DFT results

When FeRuP4 (P2/m, #10) (+1% equibiaxial strain in (001)) is calculated with rMS-RPBEl, the strain energy is 3.762 meV atom⁻¹ and the mean in-plane normal stress in the tension-positive convention is 4.541 GPa.
When NiCuIr4W2 (P4/nmm, #129) (+1.5% equibiaxial strain in (001)) is calculated with PET-OMAD-S (machine-learned potential), the strain energy is 7.058 meV atom⁻¹ and the mean in-plane normal stress in the tension-positive convention is 5.407 GPa.
When tetragonal LaVO4 (I41/amd) (-1% uniaxial strain along [100]) is calculated with PBEsol, the strain energy is 0.898 meV atom⁻¹ and the uniaxial stress σ (positive in tension) is -1.842 GPa.
We ran PET-OMat-S (machine-learned potential) on Al6BAs7 (R3m, #160) (+2.25% equibiaxial strain in (0001)) and found that its strain energy is 10.37 meV atom⁻¹ and its mean in-plane normal stress in the tension-positive convention is 3.198 GPa.
We ran PBEsol on Pd4TiHf2P4 (Pm, #6) (under uniaxial strain of -0.75% in the [001] direction) and found that its strain energy is 0.671 meV atom⁻¹ and its uniaxial stress σ (positive in tension) is -1.777 GPa.
We ran MACE-MPA-0 (machine-learned potential) on BaGe7P12 (R-3, #148) (-2% equibiaxial strain in (0001)) and found that its strain energy is 6.502 meV atom⁻¹ and its mean in-plane normal stress in the tension-positive convention is -2.501 GPa.
When LiH2I (P21/m, #11) (+1.5% equibiaxial strain in (001)) is calculated with rev-vdW-DF2, the strain energy is 0.829 meV atom⁻¹ and the mean in-plane normal stress in the tension-positive convention is 0.427 GPa.
We ran PBEsol on Mg2Ge2P3As (Pm) (-2% uniaxial strain along [001]) and found that its strain energy is 1.676 meV atom⁻¹ and its uniaxial stress σ (positive in tension) is -1.042 GPa.
We ran r2SCAN on InAlGa4N6 (Cmmm, #65) (under uniaxial strain of +0.8% in the [001] direction) and found that its strain energy is 0.460 meV atom⁻¹ and its uniaxial stress σ (positive in tension) is 1.861 GPa.
We ran PET-MAD-S 1.6 (machine-learned potential) on BaSe2Mo2O11 (Cmc21) (+1.5% biaxial strain in the (010) plane) and found that its strain energy is 2.264 meV atom⁻¹ and its mean in-plane normal stress in the tension-positive convention is 1.570 GPa.
When SnSb2O6 (C2/c, #15) (-2.4% (001) biaxial strain, out-of-plane dimension fixed) is calculated with PBEsol, the strain energy is 14.03 meV atom⁻¹ and the mean in-plane normal stress in the tension-positive convention is -7.237 GPa.
When Sn4ZnAlIn4Mg2 (I222, #23) (-1.5% equibiaxial strain in (010)) is calculated with r2SCAN (remark: doubtful), the strain energy is 3.602 meV atom⁻¹.
When AuMn3N (P-4m2, #115) (+3% equibiaxial strain in (110)) is calculated with r2SCAN (remark: doubtful: two programs disagree under PBEsol), the strain energy is 16.70 meV atom⁻¹.
We ran PET-OMAD-S+D3(BJ) (machine-learned potential) on Mg4La4N4SO3 (Cm) (+1.5% biaxial strain in the (001) plane) and found that its strain energy is 3.926 meV atom⁻¹ and its mean in-plane normal stress in the tension-positive convention is 1.651 GPa.
We ran r2SCAN on CaIrO3 (calcium iridate) (P6322, #182) (+1.5% equibiaxial strain in (0001)) (remark: doubtful) and found that its strain energy is 3.644 meV atom⁻¹.
We ran PET-OMAD-S+D3(BJ) (machine-learned potential) on BTe3O3F15 (P63/m, #176) (+3% (0001) biaxial strain, out-of-plane dimension fixed) and found that its strain energy is 2.140 meV atom⁻¹ and its mean in-plane normal stress in the tension-positive convention is 0.613 GPa.